First-principles data

| Formula | Space group | Theory | Remark | Cell volume per atom [A^3/atom] |
|---|---|---|---|---|
| tetragonal Ti3RhMn2 | P4/mmm | DFT (PBEsol) | - | 13.2 |
| tetragonal Zn5Cu4 | I4/mmm | SevenNet-l3i5 (machine-learned potential) | doubtful: it relaxed to a cell whose proportions differ from the given one's by over 8% | 13.2 |